When ordered Hg₀.₅Cd₀.₅Se [R3m] is calculated with PBEsol, the bulk modulus is 52 GPa.

When tetragonal magnesium difluoride (+1% uniaxial strain along [001]) is calculated with PBEsol, the lowest optical phonon at the zone centre (negative if imaginary) is 81.23 cm⁻¹, the mean lattice thermal conductivity at 300 K is 18.90 W/(m K), the lattice thermal conductivity across the c axis at 300 K is 15.84 W/(m K), the lattice thermal conductivity along the c axis at 300 K is 25.01 W/(m K) and the mean lattice thermal conductivity at 300 K with a single isotope of each element is 19.15 W/(m K). Experiment gives unstrained MgF2 (P42/mnm) a thermal conductivity of 14.65 W/(m K) (polycrystal, 329 K, hot-pressed), a thermal conductivity of 21 W/(m K) (single crystal, in the basal plane) and a thermal conductivity of 0.21 W/(cm K) (single crystal, along c, at 273 or 293 K).